DFT results

* o-Hf0.25Zr0.75O2 (Pca2₁, polar) with 3.12% of O sites vacant and uncompensated, no applied stress, one quasirandom Zr24Hf8O62 supercell, single-domain homogeneous reversal by way of the T phase (P4_2/nmc): PBEsol (remark: the same calculation in r2SCAN+rVV10 missed its lab check; real films switch at far lower fields) forward intrinsic coercive field (maximum-slope estimate from the switching path) 12.9 MV/cm, intrinsic coercive field for backward switching, from the steepest slope of the energy path 13.1 MV/cm
* formation of the RuH(PF3)4⁺/H⁻ ion pair in electron collisions with free RuH2(PF3)4 molecules: r2SCAN-D4//ωB97X-D3(BJ) (remark: not checked against measurements) thermochemical reaction threshold ΔE(0 K) 9.73 eV
* Si (Fd-3m), ordered alloy formed by replacing 1 out of every 16 Si atoms with Bi, charge-neutral Si15Bi cell with F-43m symmetry, under [111] uniaxial tensile stress, remaining stresses zero: PBEsol true tensile stress at 1% strain 1.19 GPa, true tensile stress at 2.5% strain 3.04 GPa, true tensile stress at 5% strain 6.33 GPa, true tensile stress at 7.5% strain 9.54 GPa, true tensile stress at 10% strain 12.4 GPa, true tensile stress at 12.5% strain 14.4 GPa
* a free-standing (001) film of 6 cation layers cut from polar orthorhombic (Pca21) Hf0.5Zr0.5O2, polar axis c, Hf and Zr in alternate planes, 1×2 cell, with 1 × (OH⁻ added on the positive face and H⁺ added on the negative face) per 53 Å² cell: r2SCAN+rVV10 (remark: not checked against measurements; includes the effect of the field from its faces' net charge) excess stress per surface in the direction of the 5.04 Å cell edge (positive values tensile) -1.14 N/m, excess in-plane normal force per unit width per face perpendicular to the 5.04 Å cell edge (positive in tension) 2.45 N/m, magnitude of the excess shear force per unit length per face along the 5.04 Å cell edge 0.44 N/m
* clean Si-Co-Si trilayer-terminated CoSi2(111), Ti atom (bonded to 4 F, and to Co of the surface) of intact adsorbed TiF4, adsorbate coverage of 0.91 per nm²: r2SCAN ΔSCF on r2SCAN+rVV10 geometries (remark: not checked against measurements; less sure for a transition metal in a compound) Ti 2p3/2 binding energy shift relative to Ti bonded to 4 F in gas-phase TiF4, with the work function of the adsorbate-free surface added -6.10 eV, initial-state Ti 2p3/2 binding energy shift (vs. Ti bound to 4 F in gaseous TiF4, work function of the adsorbate-free surface added) -0.73 eV, Ti 2p3/2 binding-energy shift due to final-state effects, relative to titanium bonded to 4 fluorine atoms in gaseous TiF4, after adding the work function of the surface without adsorbates -5.37 eV
* TiP (P6_3/mmc): r2SCAN + Boltzmann transport with electron-phonon scattering (remark: this method missed its lab check) electron-phonon resistivity at 295 K along [100] 24.4 uOhm cm, phonon-limited electrical resistivity along c at 295 K 35.4 uOhm cm, electron-phonon resistivity ρe-ph at 295 K (inverse of the orientationally averaged conductivity) 27.2 uOhm cm, λ_mfp at 295 K, from ρλ/ρe-ph 8.22 nm
* gas-phase dissociative electron attachment e⁻ + NbF4(NHMe) → NbF4 + NHMe⁻: PBE0-D3(BJ)//ωB97X-D3(BJ) (remark: not checked against measurements) thermochemical reaction threshold ΔE(0 K) 2.93 eV
* scission of SiHI* into SiI* and H* on the (100) face of the δ phase of Ni2Si terminated by Ni (axes b < a < c): rev-vdW-DF2 stretched Si-H bond length in the TS geometry (bond breaking) 2.02 Å, ν‡ (magnitude of the imaginary frequency, fixed slab) 444 cm-1, q_Bader(ads) at the TS 0.00 e, ZPE correction to the forward barrier -0.07 eV
* LaZn4 (Cmcm), at the r2SCAN equilibrium geometry, lattice constants ordered c < a < b: r2SCAN + Boltzmann transport with a constant mean free path (remark: this method missed its lab check; the bands' parts of the mean Hall coefficient nearly cancel, so unequal scattering could change even its sign) Hall carrier concentration nH at 295 K (from the magnitude of the mean RH) 5.06 ×10²² cm⁻³, Hall mobility at 295 K normalized to a 1 nm mean free path 0.721 cm²/Vs
* aqueous oxidation of the Si-As bond of SiH2(OH)-AsH2 (a cluster model of arsenic-doped silicon) by HO2⁻, 3 additional explicit water molecules, 1 M etchant, stepwise oxidation: ωB97M-V/SMD//B3LYP-D4 (remark: this method missed its lab check; the change with temperature is unreliable) activation free energy at 80 °C (largest rise from the reactants or any earlier minimum) 38.0 kJ mol⁻¹, log10 of the per-bond transition state theory rate in s⁻¹ at 80 °C in 1 M etchant 7.2
* borophosphosilicate glass with three B and two P to 14 Si (modelled as Si28B6P4O75), reaction P=O + NH3 → P(NH2)-OH of one molecule with one P=O bond, at one 1.45 Å bond picked for a low transition state, with the attacked P bonded to O at 1.45, O at 1.56, O at 1.57 and O at 1.58 Å, and the double bond's O to P at 1.45 Å, the 2nd of 2 such: r2SCAN+rVV10 (remark: the glass is a bond-switching model) zero-point energy correction to the pre-reaction complex energy (relative to the free gas and the empty glass) 0.06 eV, ZPE correction to the barrier measured from the separated reactants (free gas and empty glass) -0.01 eV, zero-point energy correction to the reaction energy (relative to the free gas and the empty glass) 0.10 eV
* hcp ruthenium (0001) surface with 7.9 titanium atoms per square nanometer, deposited at random sites and annealed, sample-averaged (N = 2), 101 Å² surface area per cell: r2SCAN + Boltzmann transport (remark: this method missed its lab check; the added atoms have clustered; the samples are probably one ordered structure) surface diffuseness 1 − p (0 = fully specular) 0.750, Δρ·d per surface, thick-film limit 5.37 μΩ cm nm
* F-covered monoclinic HfO2(-111), 18.3 F atoms/nm², ligand transfer F* + SiCl4 → Cl* + SiFCl3, which hands Cl to a top Hf atom (originally bonded to 5 F and 3 O), 1.31 nm² supercell: HSE06-D3(BJ)//r2SCAN+rVV10 (remark: r2SCAN+rVV10 missed its lab check on barriers; the starting site has a lower form; the surface is metastable, as it has a lower form) barrier height measured from the adsorbed state 1.17 eV, relative energy of the transition state, with the separated reactants as zero 0.59 eV, reverse barrier height referenced to the adsorbed products 0.85 eV
* amorphous porous organosilicate (SiCOH) with a 2:3 molar ratio of methyl groups to silicon (Si27C18O45H54 structural model), one N2 molecule: rev-vdW-DF2 on r2SCAN+rVV10 geometries (remark: not checked against measurements; the glass is a bond-switching model; in some cells a lower path may be missing, or the top is approximate, as no saddle converged, or what the saddle joins is unconfirmed) median permeation barrier over 5 cells (highest point on the lowest-barrier path through the glass, relative to the free gas) -0.11 eV, energy barrier for diffusion along the easiest path through the glass (highest point minus lowest-energy site, median of 5 supercells) 0.08 eV
* amorphous Si3N4 with NH2 and NH surface densities of 4.3 and 4.3 nm⁻², respectively, Cl atom (bonded to Cl; accepting an H bond from N) of intact adsorbed Cl2, adsorbate coverage of 0.86 per nm²: r2SCAN ΔSCF on r2SCAN+rVV10 geometries (remark: not checked against measurements; one small patch, and a learned potential made the glass; the surface is metastable, as it has a lower form; less sure, as electrons probably drifted into a level that the hole pulls down) Cl 2p3/2 CLS vs. Cl-bonded Cl in gas-phase Cl2 -5.85 eV, core-hole screening component of the Cl 2p3/2 XPS shift relative to Cl-bonded Cl in gaseous Cl2 -2.54 eV
* Ag at the Σ3 (112)[1-10] symmetric tilt grain boundary in bcc Mo, most stable site, one solute atom per 0.73 nm²: r2SCAN distance between the silver solute and its closest molybdenum neighbor 2.71 Å, QTAIM charge of the Ag solute -0.63 e, Voronoi polyhedral volume of the Ag solute atom 16.4 Å³
* a shorted capacitor of polar (Pca21) Hf0.5Zr0.5O2 (001) between Ti-ended TiN(111) electrodes, 8 cation planes thick, ordered alloy, rock-salt TiN strained to fit the film, abrupt single-domain model, polarization counted from cubic fluorite, with 1 O added for each outermost cation at its top interface, polarized toward the top interface, at the interface that the polarization points toward: r2SCAN+rVV10 (remark: not checked against measurements; the film reconstructed here) interface distance d from the film's terminal cations to the electrode's first atomic layer 2.76 Å, rumpling of the electrode's first atomic plane 0.29 Å, electrode Bader charge (half nearest the interface) 9.37 e/nm², Bader atomic charge averaged over the film's outermost O atoms -1.33 e, signed distance from the film's outermost cation plane to its outermost oxygen atom (outward positive) 1.59 Å
* GaAl7N8 (Cm), point defect Zn_Al, ordered-alloy cell, site 2a, N coordination number 4, mean interatomic distance to these N atoms 1.90 Å: DD-RSH-CAM (remark: a lower state may be missing; a further charge may be stable; this method missed its lab check) highest stable charge state 1 e, lower limit of the stable charge states -1 e
* Ba5Pb3 (I4/mcm), cell and coordinates from the r²SCAN meta-GGA: PBEsol + Boltzmann transport with a constant relaxation time (remark: the same calculation in r2SCAN missed its lab check on Hall coefficients for a constant mean free path; the structure isn't fully relaxed; so anisotropic that a polycrystal's value can lie far from the mean) low-field ordinary Hall constant at 295 K for a field applied along the a direction (positive if hole-like) -57.5 ×10⁻¹⁰ m³/C, normal Hall coefficient at 295 K in a weak magnetic field parallel to c (negative for n-type conduction) 78.3 ×10⁻¹⁰ m³/C, low-field ordinary Hall constant at 295 K, averaged over field directions (positive if hole-like) -12.3 ×10⁻¹⁰ m³/C
* gas-phase reaction Zr(OMe)3(OiPr) → Zr(OMe)3 + OiPr: r2SCAN-D4//PBE0-D3(BJ) (remark: not checked against measurements) bond strength as the dissociation enthalpy at T = 298 K 452.3 kJ mol⁻¹
* electron-attachment-induced cleavage of vapor-phase GaF2 into neutral GaF and the atomic fluorine anion: r2SCAN-D4//ωB97X-D3(BJ) (remark: not checked against measurements) thermochemical reaction threshold ΔE(0 K) -0.19 eV
* an isolated pair of neutral Co and Ag atoms, lowest electronic state found, relative to the separate atoms: scalar-relativistic Hartree-Fock (remark: not checked against measurements) pair interaction energy at an interatomic distance of 1.3 Å 40.44 eV, pair interaction energy at an interatomic distance of 1.4 Å 26.94 eV, pair interaction energy at an interatomic distance of 1.5 Å 18.20 eV, pair interaction energy at an interatomic distance of 1.6 Å 12.07 eV, pair interaction energy at an interatomic distance of 1.8 Å 5.297 eV, pair interaction energy at an interatomic distance of 2 Å 2.220 eV
* gas-phase dissociation HCOOMe⁺ → CH2OCHO + H⁺, parent molecule: methyl formate: ωB97M-V//ωB97X-D3(BJ) (remark: not checked against measurements) dissociation energy D_0 7.00 eV
* reduced-density amorphous InGaZnO4 (ρ = 5.53 g cm⁻³), O atom (neighbours Ga at 1.96 Å (which has 4 O), In at 2.21 Å (5 O), In at 2.21 Å (5 O), In at 2.23 Å (6 O)), defect-free quenched configuration #8: r2SCAN ΔSCF (remark: not checked against measurements; a learned potential made the glass) core-electron binding energy shift ΔCEBE of O 1s from the O mean in the defect-free film 0.38 eV
* Cu2O(100) with 5.6 bridging OH/nm² (model of native copper oxide), Mo(CO)6 adsorbed, surface cell area 1.43 nm²: transition-state theory on r2SCAN+rVV10 (remark: not checked against measurements) Arrhenius activation energy for molecular desorption (250 °C) 0.44 eV, base-10 logarithm of the Arrhenius A factor for non-dissociative desorption in s⁻¹ at 250 °C 16.7, 150 °C rate constant for desorption as the intact molecule, as log10(k/s⁻¹) 11.4, 250 °C rate constant for desorption as the intact molecule, as log10(k/s⁻¹) 12.5
* bare tungsten(110), reaction HfCp(NMe2)3 → Hf(C5H5)(NMe2)2* + NMe2* (HfCp(NMe2)3 = (cyclopentadienyl)tris(dimethylamido)hafnium) at a full inhibitor layer of diethyl sulfide (bound by Et2S → C2H5S* + C2H5*; 2.7 per nm²), 1.48 nm² slab cell, gas phase at 10 Pa: transition-state theory on optB88-vdW//r2SCAN+rVV10 (remark: not checked against measurements; a product has no bond to the surface, and might desorb; from a constrained structure, not a true saddle; the inhibitors move aside, over an unknown barrier; the product can fall back, so it assumes a further step that takes 1 s; with estimated vibrations) common logarithm of the net per-site reaction rate in s⁻¹ at 150 °C, competition from other reactions ignored -32.4, common logarithm of the net per-site reaction rate in s⁻¹ at 250 °C, competition from other reactions ignored -30.0, common logarithm of the net per-site reaction rate in s⁻¹ at 350 °C, competition from other reactions ignored -28.4
* bare copper(111), tetrakis(dimethylamido)hafnium adsorbed on a full inhibitor layer of ethanethiol (bound by EtSH → C2H5S* + ½ H2; 6.1 per nm²), surface cell area 1.48 nm²: transition-state theory on optB88-vdW//r2SCAN+rVV10 (remark: not checked against measurements; with estimated vibrations) 150 °C rate constant for desorption as the intact molecule, as log10(k/s⁻¹) 12.1
* insertion ZrF4(g) + SiH2(g) → Zr(SiH2F)F3(g): transition-state theory with Eckart tunneling on ωB97M-V//ωB97X-D3(BJ) (remark: this method missed its lab check on rates; in ωB97M-V at 300 °C it's limited by collisions, so only an upper bound; overstated, as the saddle lies below the reactants; may be far slower at low pressure) log₁₀[k∞(100 °C)/(cm³ molec⁻¹ s⁻¹)] -9.4, log₁₀[k∞(200 °C)/(cm³ molec⁻¹ s⁻¹)] -9.3, log₁₀[k∞(300 °C)/(cm³ molec⁻¹ s⁻¹)] -9.3, log₁₀[k∞(400 °C)/(cm³ molec⁻¹ s⁻¹)] -9.2
* non-crystalline In-Ga oxide of metal composition In:Ga = 2:1, O atom (bonded to 2 In and 2 Ga; 3.22 Å from the defect) at interstitial H (charge +1; as a hydroxyl; nearest metals In at 2.4 Å, In at 2.6 Å, In at 2.7 Å, In at 2.7 Å and Ga at 2.9 Å): r2SCAN (remark: not checked against measurements; a learned potential made the glass; without the cell's charged background, about 0.2 eV higher per unit of positive charge; with the core hole its sign may differ) O 1s binding energy shift in the initial-state approximation, relative to the O mean in the pristine film 0.10 eV, defect-induced initial-state shift in the O 1s binding energy of the same atom 0.22 eV
* TiCl4 adsorbed on the clean RuO2(110) surface, non-dissociative adsorption, θ = 0.85 nm⁻²: r2SCAN+rVV10 (remark: the slab's magnetism is unchecked; the slab's magnetism is probably much exaggerated; at best metastable, as a reacted form is lower in r2SCAN+rVV10) minimum Cl-Ru distance between adsorbate Cl and surface Ru 2.54 Å, largest-magnitude change in Ti-Cl bond length on adsorption (signed) 0.061 Å
* single gas-phase pair of neutral Co and Xe atoms, zero of energy at infinitely separated atoms, lowest electronic state obtained: scalar-relativistic r2SCAN (remark: not checked against measurements; r2SCAN's free Co atom has a configuration that isn't the lowest in CCSD(T)) pair interaction energy at an interatomic distance of 2.8 Å -0.056 eV
* the reaction SiH2SiH2* → 2 SiH2* on Ni/Si-terminated NiSi(111): r2SCAN+rVV10//rev-vdW-DF2 (remark: not checked against measurements) energy of reaction with all species adsorbed separately -0.03 eV